## pristine hexagonal La2O3(0001), surface O atom (bonded to 3 La, and to Hf of the adsorbate; 0.4 Å above the adsorbate-free surface's top heavy atom) beside intact adsorbed HfCl4, areal coverage of 0.83 per square nanometer
r²SCAN ΔSCF on r²SCAN+rVV10 geometries results
remark: its lab check passed, but had no case like this; the substrate's O line converged slowly; a little less sure, as it converged slowly
O 1s core-level shift with respect to the substrate line: 1.97 eV
ΔBE_final(O 1s) vs. substrate peak: 0.40 eV